Calculations on orthorhombic ZrMo2O8 (-1% uniaxial strain along [001]) with PET-MAD-S 1.6 (machine-learned potential) yield an E_strain of 0.522 meV per atom and a uniaxial normal stress (compression negative) of -0.888 GPa.

Calculations on Ga3BP4 (P-4m2) (+0.75% biaxial strain in the (001) plane) with MACE-MPA-0+D3(BJ) (machine-learned potential) yield an E_strain of 0.697 meV per atom and a direction-averaged in-plane stress σ_ip (positive for tension) of 0.841 GPa.

With DFT (r2SCAN), we obtain for K2TlVSe4 (I-42m) (+1% uniaxial strain along [001]) an E_strain of 0.476 meV per atom and a uniaxial normal stress (compression negative) of 0.492 GPa.

Calculations on InGa3AsBi3 (Amm2) (+1% biaxial strain in the (001) plane) with DFT (r2SCAN) yield an E_strain of 1.196 meV per atom and a direction-averaged in-plane stress σ_ip (positive for tension) of 0.623 GPa.

With N12, we obtain for Ga2AlNP2 (Imm2) (-3% biaxial strain in the (001) plane, other dimensions held) an E_strain of 26.18 meV per atom and a direction-averaged in-plane stress σ_ip (positive for tension) of -9.033 GPa.

With DFT (r2SCAN), we obtain for GeSi5 (Imm2) (-0.75% uniaxial strain along [010]) an E_strain of 0.631 meV per atom and a uniaxial normal stress (compression negative) of -1.282 GPa.

With EAM (force field), we obtain for TiCoAl (I4mm) (-1% uniaxial strain along [001]) (remark: doubtful: it relaxed to a cell whose proportions differ from the given one's by over 8%) an E_strain of 0.211 meV per atom and a uniaxial normal stress (compression negative) of -0.451 GPa.

Calculations on Ti4Ni4In2BiSb (I-4) (-1.5% biaxial strain in the (001) plane, other dimensions held) with DFT-PBEsol yield an E_strain of 7.875 meV per atom and a direction-averaged in-plane stress σ_ip (positive for tension) of -5.091 GPa.

With DFT (r2SCAN), we obtain for Ti4Pt4In2BiSb (I-4) (+3% uniaxial strain along [110]) an E_strain of 8.373 meV per atom and a uniaxial normal stress (compression negative) of 4.491 GPa.

Calculations on ZnIn2Se4 (P-42m) (+2% biaxial strain in the (001) plane) with PET-OMat-S (machine-learned potential) yield an E_strain of 3.075 meV per atom and a direction-averaged in-plane stress σ_ip (positive for tension) of 0.886 GPa.

Calculations on CaPtSiGe2 (I4mm) (-1.2% biaxial strain in the (110) plane) with PET-OMat-S (machine-learned potential) yield an E_strain of 2.058 meV per atom and a direction-averaged in-plane stress σ_ip (positive for tension) of -1.418 GPa.

With r²SCAN+SOC, we obtain for MoTiSiGe3 (C2) (-1.5% biaxial strain in the (010) plane) (remark: doubtful) an E_strain of 7.142 meV per atom.